## amorphous SiO2 with 4.1 OH per nm², (1-ethyl-1,4-cyclohexadiene)(ethylbenzene)ruthenium adsorbed on a full inhibitor layer of acetic acid (bound by AcOH + OH* → C2H3O2* + H2O; 3.4 per nm²), less one molecule per cell,, 1.45 nm² cell, gas at 10 Pa
transition-state theory on optB88-vdW//r2SCAN+rVV10 results
remark: not checked against measurements; crowded by its periodic images; one patch of a glass that a learned potential made; the slab has a lower form; with estimated vibrations
common logarithm of the fraction of sites occupied by the intact molecule at equilibrium at 250 °C, disregarding reactions: -4.9

## bare Cu(111), CF3COOH adsorbed, 0.88 nm² cell, gas at 10 Pa
transition-state theory on rev-vdW-DF2//r2SCAN+rVV10 results
remark: this method missed its lab check on desorption
common logarithm of the fraction of sites occupied by the intact molecule at equilibrium at 250 °C, disregarding reactions: -9.4